Computed values

| compound | symmetry | method | high-frequency relative permittivity | ionic contribution to the dielectric constant | index of refraction | double refraction | R (below Eg) | electronic part of the polarisability (αel) [Å³ per formula unit] |
|---|---|---|---|---|---|---|---|---|
| rhombohedral FeAl(BO₃)₂ | R-3 | r2SCAN+U and HSE06 | 3.64 | 6.97 | 1.91 | 0.089 | 0.098 | 9.46 |
| trigonal La₂CF₂ | P-3m1 | r²SCAN | 6.63 | 71.2 | 2.57 | 0.616 | 0.194 | 14.2 |